DFT results

Compound & Case & Theory & Remark & Shortest edge of the pseudocubic cell [Å] & Middle edge of the pseudocubic cell [Å] & Longest edge of the pseudocubic cell [Å] \\
\hline
antipolar orthorhombic (Pbca) ZrO2 with Cd on 3.12% of the cation sites and compensating vacancies on 1.56% of the O sites & stress-free, one quasi-random Zr31CdO63 cell & PBEsol & not checked against measurements & 5.023 & 5.091 & 5.251 \\
monoclinic (P21/c) ZrO2 with Si on 6.25% of the cation sites & clamped to the polar phase's (001) plane at -2% biaxial strain, in its own lowest orientation, one quasi-random Zr30Si2O64 cell & r²SCAN & not checked against measurements; the monoclinic phase is strongly distorted & 4.958 & 5.222 & 5.453 \\
tetragonal (P42/nmc) HfO2 with V on 3.12% of the cation sites and N on 1.56% of the anion sites & stress-free, one quasi-random Hf31VO63N cell & PBEsol & not checked against measurements; the tetragonal cell is distorted, and is tetragonal only on average & 5.048 & 5.071 & 5.190 \\
nonpolar orthorhombic Pbcn polymorph of HfO$_2$ at an Ni cation fraction of 3.12% and a compensating O-vacancy site fraction of 1.56% & no applied stress, one SQS realization with cell contents Hf$_{31}$NiO$_{63}$ & r²SCAN+rVV10 & not checked against measurements & 4.906 & 5.201 & 5.693 \\
V-doped monoclinic HfO$_2$ (P21/c) with 12.5% of cation sites doped and charge-compensating cation vacancies on 3.12% of cation sites & no applied stress, one SQS realization with cell contents Hf$_{27}$V$_4$O$_{64}$ & PBEsol & not checked against measurements & 5.061 & 5.118 & 5.306 \\
antipolar orthorhombic (Pbca) ZrO2 with Ca on 3.12% of the cation sites and Ta on 6.25% of the cation sites & stress-free, one quasi-random Zr29Ta2CaO64 cell & LDA & not checked against measurements & 4.982 & 5.030 & 5.207 \\
monoclinic (P21/c) ZrO2 with Sc on 6.25% of the cation sites and Nb on 6.25% of the cation sites & stress-free, one quasi-random Zr28Sc2Nb2O64 cell & HSE06 & not checked against measurements & 5.133 & 5.181 & 5.311 \\
Sn-doped tetragonal Hf$_{0.5}$Zr$_{0.5}$O$_2$ (P42/nmc) with 18.8% of the cation sites substituted & no applied stress, one SQS realization with cell contents Hf$_{13}$Zr$_{13}$Sn$_6$O$_{64}$ & r²SCAN+rVV10 & not checked against measurements & 5.062 & 5.078 & 5.265 \\
vacancy-compensated Ga-doped Hf$_{0.5}$Zr$_{0.5}$O$_2$ (monoclinic, P21/c) with 12.5% Ga on cation sites and 3.12% vacancies on O sites & ε$_{xx}$ = ε$_{yy}$ = +2% referred to the polar phase's (111) plane, this phase's own lowest-energy orientation, one SQS realization, Hf$_{14}$Zr$_{14}$Ga$_4$O$_{62}$ & PBEsol & not checked against measurements & 4.911 & 5.124 & 5.309 \\
vacancy-compensated Sc-doped Hf$_{0.5}$Zr$_{0.5}$O$_2$ (monoclinic, P21/c) with 6.25% Sc on cation sites and 1.56% vacancies on O sites & ε$_{xx}$ = ε$_{yy}$ = +2% referred to the polar phase's (001) plane, this phase's own lowest-energy orientation, one SQS realization, Hf$_{15}$Zr$_{15}$Sc$_2$O$_{63}$ & LDA & not checked against measurements & 5.091 & 5.096 & 5.291 \\
polar Pca2₁ phase of ZrO$_2$ with 3.12 cat.% Ba and compensating vacancies on 1.56% of O sites & ε$_{xx}$ = ε$_{yy}$ = +3% referred to the polar phase's (001) plane, this phase's own lowest-energy orientation, one SQS realization, Zr$_{31}$BaO$_{63}$ & PBEsol & not checked against measurements & 4.966 & 5.204 & 5.434 \\
ZrO$_2$ in the tetragonal P42/nmc phase & polar-phase (101) in-plane lattice, ε$_∥$ = +1%, this phase in its lowest-energy epitaxial orientation & r²SCAN & not checked against measurements & 5.093 & 5.123 & 5.240 \\
P42/nmc-phase ZrO$_2$ whose cation sites are 6.25% Gd and whose O sites are 1.56% vacant, the vacancies compensating the dopant & ε$_{xx}$ = ε$_{yy}$ = -3% referred to the polar phase's (001) plane, this phase's own lowest-energy orientation, one SQS realization, Zr$_{30}$Gd$_2$O$_{63}$ & PBEsol & not checked against measurements & 4.924 & 5.104 & 5.210 \\
tetragonal (P42/nmc) Hf0.5Zr0.5O2 with Ca on 6.25% of the cation sites and compensating vacancies on 3.12% of the O sites & clamped to the polar phase's (001) plane at -2% biaxial strain, in its own lowest orientation, one quasi-random Hf15Zr15Ca2O62 cell & LDA & not checked against measurements; the tetragonal cell is distorted, and is tetragonal only on average & 4.902 & 5.097 & 5.133 \\
P42/nmc-phase Hf$_{0.5}$Zr$_{0.5}$O$_2$ whose cation sites are 6.25% La and whose O sites are 1.56% vacant, the vacancies compensating the dopant & ε$_{xx}$ = ε$_{yy}$ = -1% referred to the polar phase's (001) plane, this phase's own lowest-energy orientation, one SQS realization, Hf$_{15}$Zr$_{15}$La$_2$O$_{63}$ & PBEsol & not checked against measurements; the tetragonal cell is distorted, and is tetragonal only on average & 5.010 & 5.121 & 5.219 \\
P21/c monoclinic HfO$_2$ with 3.12% Al and 3.12% Sc cation-site substitution and 1.56% compensating O-site vacancies & no applied stress, one SQS realization with cell contents Hf$_{30}$AlScO$_{63}$ & LDA & not checked against measurements & 5.050 & 5.126 & 5.201 \\
(La, Ta)-codoped t-HfO$_2$ (P42/nmc) with dopants on 6.25% and 6.25% of cation sites, respectively & ε$_{xx}$ = ε$_{yy}$ = 0% referred to the polar phase's (001) plane, this phase's own lowest-energy orientation, one SQS realization, Hf$_{28}$La$_2$Ta$_2$O$_{64}$ & r²SCAN & not checked against measurements; the tetragonal cell is distorted, and is tetragonal only on average & 5.070 & 5.121 & 5.274 \\
monoclinic (P21/c) Hf0.5Zr0.5O2 with Y on 6.25% of the cation sites and compensating vacancies on 1.56% of the O sites & clamped to the polar phase's (001) plane at 0% biaxial strain, in its own lowest orientation, one quasi-random Hf15Zr15Y2O63 cell & PBEsol & not checked against measurements & 5.050 & 5.253 & 5.304 \\
vacancy-compensated Gd-doped Hf$_{0.5}$Zr$_{0.5}$O$_2$ (monoclinic, P21/c) with 6.25% Gd on cation sites and 1.56% vacancies on O sites & ε$_{xx}$ = ε$_{yy}$ = +3% referred to the polar phase's (111) plane, this phase's own lowest-energy orientation, one SQS realization, Hf$_{15}$Zr$_{15}$Gd$_2$O$_{63}$ & PBEsol & not checked against measurements & 5.004 & 5.164 & 5.346 \\
tetragonal (P42/nmc) Hf0.5Zr0.5O2 with Gd on 12.5% of the cation sites, Ce on 6.25% of the cation sites and compensating vacancies on 3.12% of the O sites & stress-free, one quasi-random Hf13Zr13Gd4Ce2O62 cell & HSE06 & not checked against measurements; the tetragonal cell is distorted, and is tetragonal only on average; nearer to cubic than to tetragonal & 5.148 & 5.165 & 5.165 \\
(Al, Nb):HfO$_2$, antipolar orthorhombic Pbca, Al/(all cations) = 6.25%, Nb/(all cations) = 6.25% & no applied stress, one SQS realization with cell contents Hf$_{28}$Al$_2$Nb$_2$O$_{64}$ & r²SCAN & not checked against measurements & 4.974 & 5.041 & 5.199 \\
P42/nmc-phase Hf$_{0.5}$Zr$_{0.5}$O$_2$ whose cation sites are 12.5% Cr and whose O sites are 3.12% vacant, the vacancies compensating the dopant & no applied stress, one SQS realization with cell contents Hf$_{14}$Zr$_{14}$Cr$_4$O$_{62}$ & r²SCAN+rVV10 & not checked against measurements; the tetragonal cell is distorted, and is tetragonal only on average & 5.041 & 5.063 & 5.132 \\
orthorhombic antipolar HfO$_2$ (space group No. 61, Pbca) containing silicon on 18.8% of its cation sites & no applied stress, one SQS realization with cell contents Hf$_{26}$Si$_6$O$_{64}$ & r²SCAN+rVV10 & not checked against measurements & 4.948 & 5.045 & 5.135 \\
ZrO$_2$ with the monoclinic P21/c structure and 3.12% cationic substitution by Sn & no applied stress, one SQS realization with cell contents Zr$_{31}$SnO$_{64}$ & HSE06 & not checked against measurements & 5.149 & 5.190 & 5.330 \\